DFT results

Task: estimate the PBEsol result for a sheet of GeI2.
Answer: in-plane ⟨Y_2D⟩ 24.95 N/m

Task: estimate the PET-OMat-S (machine-learned potential) result for a sheet of WS2.
Answer: in-plane ⟨Y_2D⟩ 129.0 N/m

Q: What does PBE give for a 2D slab of WSSe?
A: The in-plane ⟨Y_2D⟩ is 127.4 N/m.

Q: What does PBE give for a 2D slab of PbSnAs₂?
A: The in-plane ⟨Y_2D⟩ is 48.00 N/m.

Task: estimate the SevenNet-0 (machine-learned potential) result for a 2D slab of MoSSe.
Answer: in-plane ⟨Y_2D⟩ 71.15 N/m

Task: estimate the LDA result for a 2D slab of BiSbTe₃.
Answer: in-plane ⟨Y_2D⟩ 60.00 N/m

Q: What does PBEsol give for a 2D slab of ordered PbS₀.₅Se₀.₅?
A: The in-plane ⟨Y_2D⟩ is 44.74 N/m.

Q: What does PBEsol give for a 2D slab of ordered W₀.₅Mo₀.₅Te₂?
A: The in-plane ⟨Y_2D⟩ is 91.75 N/m.